At the r2SCAN+rVV10 with HSE06 band edges level, a D019 Ti<sub>3</sub>Al (0001)/tetragonal Cu<sub>2</sub>HgGeS<sub>4</sub> (103) stack (remark: this method failed a lab check: a barrier's change between two metals on one substrate) shows an n-type Schottky barrier height of 0.519 eV and a p-type Schottky barrier height of 0.564 eV.
At the r2SCAN+rVV10 level, orthorhombic SrZnO<sub>2</sub> (100) on SiO<sub>2</sub> (110) (I-42d) shows a closest atomic contact across the interface of 1.61 Å.
According to r2SCAN+rVV10, B2 NdZn (110) on cubic AlAs (110) has a closest atomic contact across the interface of 2.60 Å and an interfacial dipole energy of -1.04 eV.
According to r2SCAN+rVV10, Ir (001) on top of ZnF<sub>2</sub> (110) (remark: this method failed a lab check: a work of adhesion's change between two substrates) has a work of interfacial separation per unit area of 0.880 J/m^2, a metal–substrate work of adhesion W<sub>a</sub> (not exceeding 2σ_metal) of 0.878 J/m^2 and a wetting angle of 139 °.
According to r2SCAN+rVV10, orthorhombic perovskite LaCrO₃(001) covered by Cu3Au-type VIr₃(110) has a closest atomic contact across the interface of 1.78 Å and an interfacial dipole energy of -0.137 eV.
According to r2SCAN+rVV10 with HSE06 band edges, a tetragonal NbP (001)/tetragonal MgH<sub>2</sub> (100) stack (remark: this method failed a lab check: a barrier's change between two metals on one substrate) has an n-type Schottky barrier height of 1.84 eV and a p-type Schottky barrier height of 3.04 eV.
At the r2SCAN+rVV10 level, trigonal TiS<sub>2</sub> (0001) on cubic GaAs (100) shows an interface separation energy of 0.439 J/m^2, a closest atomic contact across the interface of 2.40 Å and an interfacial dipole energy of 1.10 eV.
According to r2SCAN+rVV10, Mg (10-10)/ML ZrS<sub>3</sub> (remark: the sheet didn't stay whole) has a rigid work of separation of 1.69 J/m^2, a height of the monolayer above the substrate surface of 1.94 Å, a WF of the contact of 3.78 eV and a VL shift on addition of the two-dimensional layer of 1.08 eV.
At the r2SCAN+rVV10 level, a vertical MgPSe<sub>3</sub>/In2Se3-down heterostructure of monolayers shows an E<sub>b</sub> of 11.8 meV Å⁻², a vdW gap width of 3.58 Å and an interface dipole potential step of -0.0279 eV.
At the r2SCAN+rVV10 level, hexagonal Ti (0001) on orthorhombic BeSiN<sub>2</sub> (010), coincidence cell 4 shows a closest atomic contact across the interface of 2.15 Å and an interfacial dipole energy of 0.867 eV.
According to r2SCAN+rVV10 with HSE06 band edges, β-TeO<sub>3</sub> (01-12)/orthorhombic FeP<sub>2</sub> (010) has a band offset VBM(film) − VBM(substrate) of -1.22 eV and a band offset CBM(film) − CBM(substrate) of 0.311 eV.
At the HSE06 with spin–orbit coupling level, an AlGaN (18.75% Al)/AlGaN (25% Al) heterostructure, strained to Al<sub>0.1875</sub>Ga<sub>0.8125</sub>N (0001) shows a band offset CBM(second layer) − CBM(first layer) of 0.0959 eV, a theoretical band gap of the first layer of 3.60 eV and a theoretical band gap of the second layer of 3.75 eV.